First-principles data

Formula	Space group	System	Method	Remark	Surface energy γ [J/m2]
(1 1 0) Fe1 Nb4 Os3 Sb4 surface	#215	spin polarization neglected	r2SCAN meta-GGA	-	2.28
(1 0 0) F4 Nb4 O12 Pb1 Sn3 surface	#1	-	r2SCAN+rVV10	-	0.28
(0001) Na1 Rh1 S2 surface	#166	-	r2SCAN meta-GGA	-	0.67
(1 0 0) Ni5 Rh1 Zr2 surface	#38	-	r2SCAN meta-GGA	-	2.20
Y2WC2	C2/c	(10-1) surface	r2SCAN meta-GGA	-	1.47
(10-12) Ge3 Si1 Ta2 surface	#151	-	r2SCAN meta-GGA	-	1.56
Th2Ni2Bi	P4/mbm	(221) surface, no spin	r2SCAN meta-GGA	-	1.13
(0 1 0) Cu2 Rb1 S3 Se1 V1 surface	#40	-	r2SCAN meta-GGA	-	0.16
KCu2Au3	P6/mmm	(11-20) surface	r2SCAN+rVV10	-	1.12
(0 1 0) B1 Ti1 surface	#63	-	r2SCAN meta-GGA	-	2.06
(11-22) rosiaite-type SrSb2O6 surface	-	-	r2SCAN+rVV10	-	1.23
Hf3Pt	Pm-3n	(210) surface	r2SCAN meta-GGA	-	1.98
IrInSn	F-43m	(111) surface	r2SCAN+rVV10	-	1.08
HfTi4N5	P63/mmc	(10-13) surface	r2SCAN meta-GGA	-	2.22
(1 1 3) Ni2 Ta3 V1 surface	#42	-	r2SCAN meta-GGA	-	2.65
(0001) O3 Ti6 W1 surface	#194	-	r2SCAN meta-GGA	-	1.35
(0 5 1) Be2 Ga1 Ge1 N5 Si1 surface	#20	-	r2SCAN meta-GGA	-	2.40
K4Li3Tl2Ga3F18	Immm	(110) surface	r2SCAN meta-GGA	-	0.44
BaPa2P4	I-42d	(310) surface	DFT (PBEsol)	-	1.00
(0 1 2) Cd1 Co1 O3 surface	#62	-	r2SCAN meta-GGA	-	0.91
LiBaF3	Pm-3m	(211) surface	r2SCAN meta-GGA	-	0.72
(0 1 0) Hf1 Lu7 O48 Sb1 W11 surface	#1	-	r2SCAN meta-GGA	-	0.49
NaWO3	Pm-3m	(310) surface	r2SCAN meta-GGA	-	1.24
(0 1 0) Ga1 La2 Se1 surface	#63	-	r2SCAN meta-GGA	-	0.57
(0 0 1) Ag8 N16 Nb1 P7 surface	#5	-	r2SCAN meta-GGA	-	1.59
(1 0 -2) Ga1 Ni2 Si1 surface	#11	spin polarization neglected	DFT (PBEsol)	-	1.77
(0001) Cu1 In1 S4 Ta2 surface	#156	-	r2SCAN+rVV10	-	0.40
(1 1 0) Ge1 O8 Zr3 surface	#42	-	r2SCAN meta-GGA	-	1.58
Sn12Ge4Si	Fd-3m	(111) surface	r2SCAN meta-GGA	-	0.53
(11-23) I2 Sb2 Sn1 surface	#164	-	r2SCAN+rVV10	perhaps lowered by a distortion	0.36
(0 0 1) Hf4 K1 N9 Ta2 surface	#12	-	r2SCAN meta-GGA	may be polar	0.72
VFeSb	F-43m	(111) surface	r2SCAN+rVV10	-	1.87